Calculations on antipolar orthorhombic (Pbca) ZrO2 with Al on 12.5% of the cation sites and Mo on 6.25% of the cation sites (stress-free, one quasi-random Zr26Al4Mo2O64 cell) with r2SCAN+rVV10 yield an effective coordination number of O of 3.2 and a mean bond length of O of 2.091 Å.